Calculated properties

## low quartz (silica), F substituting for O next to B substituting for Si (F_O–B_Si), charge -1, spin 1/2, about C1 symmetry, nucleus: O with 2 Si at 1.59 to 1.65 Å, 1.65 Å from the atom with the most spin
r²SCAN on HSE06 geometries results
remark: this charge is never the stable one; in a test radical the isotropic part was over 25% off the all-electron value
¹⁷O A_iso: -131 MHz
anisotropic part b of the ¹⁷O hyperfine interaction (A∥ = a_iso + 2b): -12.3 MHz

## monoclinic hafnium oxide, Fe at an interstitial site (Fe_i), charge +3, spin 3/2, about Ci symmetry, nucleus: O with 1 Fe at 1.84 Å and 3 Hf at 2.17 to 2.23 Å, 1.84 Å from the atom with the most spin, mean of 2 alike
r²SCAN on HSE06 geometries results
remark: in a test radical the isotropic part was over 25% off the all-electron value
¹⁷O A_iso: -2.78 MHz
anisotropic part b of the ¹⁷O hyperfine interaction (A∥ = a_iso + 2b): 2.50 MHz